First-principles data

CuGaSi2As4 in I-4; a fit to the RPA's screening (on r2SCAN's bands); inverse range of the screening: 1.22 Å⁻¹
As4Cs2P3Tl in Cc, monoclinic, (10-1) face; r2SCAN+rVV10; surface energy: 0.22 J/m²